crystal, symmetry, measured, functional, computed electronic band gap [eV]
SrGe2F11, Ima2, -, HSE06, 2.74
CaPbSn2S4, P2/m, -, HSE06, 0.36
Bi5CuS8, C2, -, HSE06, 0.79
(NH4)2SeBr6, Fm-3m, -, HSE06, 2.24
Ca4MgPd5, P4/mmm, -, r2SCAN, 0.00
CsFe4HC13O13, Cc, -, HSE06, 2.68
NaYZnSe3, P21/m, -, HSE06, 2.82
Ta2VTe2Se4, P3m1, -, HSE06, 0.00
Ga3Sn5, Cmmm, -, r2SCAN, 0.00
C13H10I2N2O, C2/c, -, r²SCAN+rVV10, 3.45
Fe3Ni12Pt, P4/mmm, -, r2SCAN, 0.00
BaYAlSe4, P21/m, -, HSE06, 2.17
Sr2AuTe, Cmcm, -, HSE06, 0.00
cubic ZrO2, -, "band gap = 5.8 eV (cubic fluorite, indirect)", GW (G0W0@r²SCAN), 5.25
C4H6AgN3, Pna21, -, HSE06, 4.92
C9H7N7, Pc, -, HSE06, 4.29